| Crystal | Space group | System | Method | Longest V bond length in the first coordination shell [angstrom] | Average Poisson strain [%] |
|---|---|---|---|---|---|
| V2B3 | Cmcm | +2% uniaxial strain parallel to [100] | r2SCAN | 2.371 | -0.340 |